Computed values

A C substitutional on N in YWN₃ (space group C2/c) (8f (0.14, 0.5, 0.44)) was studied in r²SCAN with HSE06 band edges (remark: further charges may be stable), where its emission width at 300 K (electron capture at charge 0) equals 0.40 eV.
Within r²SCAN+rVV10 with HSE06 band edges, Sr vacancy in Sr4BiI5 (space group C2/m) (site 4i at 0.17 0 0.11) (remark: further charges may be stable) is found to have a unpaired electrons (charge -1) of 1 and a unpaired electrons (charge -2) of 0.00.
Within r2SCAN, the (3 1 1) surface of yttrium platinum antimonide (space group F4̄3m) (Y-terminated, with Sb beneath, from the bulk band edges) is found to have an ionization energy of 2.7 eV.
The (101) surface of CaPt2Ge2 (space group P4/nmm) (ending in 2 Ca over PtGe) was studied in r2SCAN, where its work function equals 2.5 eV.